DFT results

AM05 gives NiCu3RuCoW2 (space group C2/m, No. 12) (remark: doubtful: it includes the strain energy of another functional's geometry) an enthalpy of mixing ΔH_mix from the Fmmm end members W2Ru2Cu3Ni and W2Co2Cu3Ni of 13.71 meV atom⁻¹.